1. YCrO3 (space group Pnma), temperature: 300: Boltzmann equation in PET-OMat, on a structure that the potential relaxed and DFT didn't (remark: without scattering by spins) lattice thermal conductivity along b at 300 K by the Boltzmann equation in a learned potential 6.97 W/(m K), lattice thermal conductivity along c at 300 K by the Boltzmann equation in a learned potential 7.39 W/(m K)